Simulation summary

3C-silicon carbide [F4̄3m, #216], substitutional Ge impurity at the C site, q = +2, spin state 2S = 2 / PBEsol (partly with r²SCAN force constants) + T-matrix (remark: not checked against measurements; the defect's scattering is probably a little low; a weak resonance can come from the cell's size; leaves out scattering by the defect's spin or reorientation; rough, as its electronic state depends on the k-points) / resonance frequency for phonon scattering: 4.3 THz